First-principles data

When Ga₂In₂P₃As in Cmm2 (constrained to the In₂Ga₂P₃Sb lattice) is calculated with M06-SX, the theoretical smallest direct gap is 1.145 eV.

When indium antimonate in C2/m is calculated with r2SCAN meta-GGA, the theoretical smallest direct gap is 1.913 eV.